orthorhombic MnW (Cmmm); PBE; a-axis length 3.138 Å; cell length b 4.317 Å; length of lattice vector c 4.106 Å; volumetric mass density 14.26 g cm⁻³; average nearest-neighbor distance 2.584 Å; d_min(Mn–first shell) 2.584 Å
Si3Ge3N8 (Cc), +5.4% shear strain between [001] and [010]; HSE06+D3(BJ); computed direct gap E_g,dir 5.083 eV
Cu2CdZnO4 (P4/mmm); PBE; average volume per atom 11.0 Å3/atom
tetragonal EuSn3 (P4/mmm); PBEsol; computed band-gap energy 0.00 eV